Simulation summary

Formula  System  Theory  Remark  Result
a stack of Si3N4 on GaN(1-100)  interface 2  TASK  one small model of the interface; the same calculation in HSE06 missed its lab check  valence-band offset between GaN and amorphous Si₃N₄, positive when the GaN VBM is higher -1.08 eV; E_CBM(a-Si₃N₄) − E_CBM(GaN) 2.49 eV
a stack of amorphous SiO2 on amorphous InGaZnO4 (model 2)  interface 1  HISS  one small model of the interface; the same calculation in HSE06 missed its lab check  EV(a-InGaZnO₄) − EV(a-SiO₂) 1.63 eV; CB offset for electrons in a-InGaZnO₄ at the a-SiO₂ barrier, EC(a-SiO₂) − EC(a-InGaZnO₄) 3.36 eV
amorphous Hf₀.₅Zr₀.₅O₂ on amorphous SiO₂  IF2  TASK  one small model of the interface; the same calculation in HSE06 missed its lab check  EV(a-Hf₀.₅Zr₀.₅O₂) − EV(a-SiO₂) 0.49 eV; CB offset for electrons in a-Hf₀.₅Zr₀.₅O₂ at the a-SiO₂ barrier, EC(a-SiO₂) − EC(a-Hf₀.₅Zr₀.₅O₂) 3.01 eV
monolayer SnSe2 on a polar monolayer of α-In2Se3-type Ga2Se3  1×1 on 1×1 cells, the polar layer strained to fit, the polar layer's dipole away from SnSe2, which lies on its sixfold side  HSE06 on r2SCAN+rVV10 geometries  not checked against measurements  VBO (SnSe₂ − polar layer) 0.199 eV; valence-band maximum (VBM) energy of SnSe₂ aligned to the vacuum beneath the polar layer -5.237 eV; conduction band edge difference (SnSe₂ minus polar layer) -0.112 eV; E_CBM(SnSe₂) − E_vac(below the polar layer) -3.754 eV
amorphous Al₂O₃ on amorphous InGa₃Zn₂O₈  IF1  HISS  one small model of the interface; the same calculation in HSE06 missed its lab check  EV(a-InGa₃Zn₂O₈) − EV(a-Al₂O₃) -0.20 eV; CB offset for electrons in a-InGa₃Zn₂O₈ at the a-Al₂O₃ barrier, EC(a-Al₂O₃) − EC(a-InGa₃Zn₂O₈) 2.90 eV
stack of SiO2 on Si3N4  IF2  HISS  one small model of the interface; the same calculation in HSE06 missed its lab check  EV(a-Si₃N₄) − EV(a-SiO₂) 2.54 eV; CB offset for electrons in a-Si₃N₄ at the a-SiO₂ barrier, EC(a-SiO₂) − EC(a-Si₃N₄) 0.73 eV
HfO₂ deposited on Si(001)  interface 2, the lower (001) face of Si against HfO2  r²SCAN  one small model of the interface; the same calculation in HSE06 missed its lab check  ΔEV = EV(Si) − EV(a-HfO₂) 2.34 eV; conduction band offset, EC(a-HfO₂) − EC(Si) 1.34 eV
WSe₂(1L)/Ga₂Se₃(1L) stack (polar Ga₂Se₃, α-In₂Se₃ prototype)  2×2 top layer, 30° interlayer rotation, √3×√3 polar bottom layer strained to fit, its intrinsic dipole pointing to WSe₂ above its fourfold side  optB86b-vdW  not checked against measurements  VBO (WSe₂ − polar layer) -0.203 eV; valence-band maximum (VBM) energy of WSe₂ aligned to the vacuum beneath the polar layer -6.355 eV
stack of pseudomorphic Ge on Si(001)  IF2  HSE  this method missed its lab check  valence band offset (VBM of Ge less that of Si) 0.96 eV
amorphous HfO₂ on amorphous SiO₂  IF2  r²SCAN  one small model of the interface; the same calculation in HSE06 missed its lab check  EV(a-HfO₂) − EV(a-SiO₂) 0.39 eV; CB offset for electrons in a-HfO₂ at the a-SiO₂ barrier, EC(a-SiO₂) − EC(a-HfO₂) 1.53 eV
heterostructure of monolayer MoS₂ on polar monolayer CuInP₂S₆  MoS₂ (2×2) on the copper side of the polar monolayer (1×1), the latter strained to match and polarized toward the interface  optB86b-vdW  not checked against measurements  VBO (MoS₂ − polar layer) 0.066 eV; valence-band maximum (VBM) energy of MoS₂ aligned to the vacuum beneath the polar layer -6.488 eV; conduction band edge difference (MoS₂ minus polar layer) 0.439 eV; E_CBM(MoS₂) − E_vac(below the polar layer) -4.723 eV
a stack of Al2O3 on GaN(0001)  interface 1, the Ga face, (0001), of GaN against Al2O3  r²SCAN  one small model of the interface; the same calculation in HSE06 missed its lab check  valence-band offset between GaN and amorphous Al₂O₃, positive when the GaN VBM is higher 0.15 eV; E_CBM(a-Al₂O₃) − E_CBM(GaN) 1.86 eV
a stack of SiO2 on relaxed Si0.5Ge0.5(001)  interface 1  r²SCAN  one small model of the interface; the alloy is an ordered stand-in; the same calculation in HSE06 missed its lab check  valence-band offset between Si₀.₅Ge₀.₅ and amorphous SiO₂, positive when the Si₀.₅Ge₀.₅ VBM is higher 3.65 eV; E_CBM(a-SiO₂) − E_CBM(Si₀.₅Ge₀.₅) 2.11 eV
heterostructure of monolayer BN on polar monolayer CuInP₂Se₆  √7×√7-on-1×1 heterostructure, rotation angle θ = 19°, misfit strain in the polar layer, which is polarized away from the BN on its Cu-free side  HSE06 on r2SCAN+rVV10 geometries  not checked against measurements  VBO (BN − polar layer) -0.179 eV; valence-band maximum (VBM) energy of BN aligned to the vacuum beneath the polar layer -6.373 eV; conduction band edge difference (BN minus polar layer) 4.174 eV; E_CBM(BN) − E_vac(below the polar layer) -0.267 eV
a stack of Al2O3/SiO2 on Si(001)  interface 4, the lower (001) face of Si against SiO2  HSE  one small model of the interface; this method missed its lab check  ΔEV = EV(Si) − EV(a-SiO₂) 3.66 eV; conduction band offset, EC(a-SiO₂) − EC(Si) 2.69 eV
monolayer H-MoTe2 on a polar monolayer of α-In2Se3-type Ga2S3  1×1 on 1×1 cells, the polar layer strained to fit, the polar layer's dipole away from H-MoTe2, which lies on its sixfold side  r2SCAN+rVV10  not checked against measurements  valence band offset (H-MoTe2's edge minus the polar layer's) 1.841 eV; valence band edge of H-MoTe2 relative to the vacuum below the polar layer -3.593 eV; conduction band offset (H-MoTe2's edge minus the polar layer's) 0.881 eV; conduction band edge of H-MoTe2 relative to the vacuum below the polar layer -2.393 eV
stack of amorphous Al2O3 on bixbyite In2O3(001)  IF2  r²SCAN  one small model of the interface; the same calculation in HSE06 missed its lab check  valence band offset (VBM of bixbyite In2O3 less that of amorphous Al2O3) -0.56 eV; conduction band offset (CBM of amorphous Al2O3 less that of bixbyite In2O3) 3.26 eV
a stack of SiO2 on Si(110)  interface 1  TASK  one small model of the interface; the same calculation in HSE06 missed its lab check  ΔEV = EV(Si) − EV(a-SiO₂) 3.29 eV; conduction band offset, EC(a-SiO₂) − EC(Si) 4.20 eV
HfS₂(1L)/Ga₂S₃(1L) stack (polar Ga₂S₃, α-In₂Se₃ prototype)  commensurate 1×1 on 1×1 cell with the polar layer strained, its dipole moment away from HfS₂, contact on its octahedrally coordinated side  r2SCAN+rVV10  not checked against measurements  VBO (HfS₂ − polar layer) 0.454 eV; valence-band maximum (VBM) energy of HfS₂ aligned to the vacuum beneath the polar layer -5.190 eV; conduction band edge difference (HfS₂ minus polar layer) -0.178 eV; E_CBM(HfS₂) − E_vac(below the polar layer) -3.630 eV
stack of amorphous Al2O3 on monolayer WSe2  IF1  HISS  one small model of the interface; the same calculation in HSE06 missed its lab check  valence band offset (VBM of monolayer WSe2 less that of amorphous Al2O3) 3.01 eV; conduction band offset (CBM of amorphous Al2O3 less that of monolayer WSe2) 1.68 eV
a stack of La-doped HfO2/SiO2 on Si(001)  interface 4, the lower (001) face of Si against SiO2  HISS  one small model of the interface; the same calculation in HSE06 missed its lab check  ΔEV = EV(Si) − EV(a-SiO₂) 4.20 eV; conduction band offset, EC(a-SiO₂) − EC(Si) 2.94 eV
stack of SiO2 on the polar faces of Al0.25Ga0.75N  IF2, Al₀.₂₅Ga₀.₇₅N(000-1) N-face/SiO₂  HISS  one small model of the interface; the same calculation in HSE06 missed its lab check  valence-band offset between Al₀.₂₅Ga₀.₇₅N and amorphous SiO₂, positive when the Al₀.₂₅Ga₀.₇₅N VBM is higher 1.07 eV; E_CBM(a-SiO₂) − E_CBM(Al₀.₂₅Ga₀.₇₅N) 2.87 eV
monolayer ZrSe2 on a polar monolayer of α-In2Se3-type Ga2Se3  1×1 on 1×1 cells, the polar layer strained to fit, the polar layer's dipole towards ZrSe2, which lies on its fourfold side  rev-vdW-DF2 with spin-orbit coupling  not checked against measurements; rough, as the gap is nearly or fully closed  VBO (ZrSe₂ − polar layer) -0.251 eV; valence-band maximum (VBM) energy of ZrSe₂ aligned to the vacuum beneath the polar layer -6.333 eV; E_CBM(ZrSe₂) − E_vac(below the polar layer) -6.087 eV
amorphous Al₂O₃ on amorphous InGaZnO₄  IF1  r²SCAN  one small model of the interface; the same calculation in HSE06 missed its lab check  EV(a-InGaZnO₄) − EV(a-Al₂O₃) -0.36 eV; CB offset for electrons in a-InGaZnO₄ at the a-Al₂O₃ barrier, EC(a-Al₂O₃) − EC(a-InGaZnO₄) 3.22 eV